Crystal  Symmetry  System  Functional  Remark  Result
wurtzite GaN  P63mc  B on Ga's site next to a vacancy of Ga, in the lowest form on its migration path  DFT-r2SCAN  a rival form or path lies close; not checked against measurements  P_min (q = -3, E_F at VBM), lowest principal value of the elastic dipole tensor P_ij (P > 0 for expansion) -15.9 eV; intermediate principal value of the elastic dipole tensor (positive = expansive) for charge state -3, Fermi level at the VBM -8.9 eV; largest principal value of the elastic dipole tensor in charge state -3 with the Fermi level at the VBM (positive for lattice expansion) -7.4 eV
beta-Ga2O3  C2/m  Pd on Ga's site, in its lowest form at each charge  DFT-HSE06  the supercell may bias an open shell's anisotropy; not checked against measurements  lowest principal value of the force dipole tensor at defect charge q = 0 (positive when it dilates the crystal) 2.9 eV; intermediate principal elastic dipole component, charge 0 (sign convention: positive = expansive) 3.8 eV; highest principal component of the elastic dipole tensor, P_max (charge state 0, positive for expansion of the host) 8.8 eV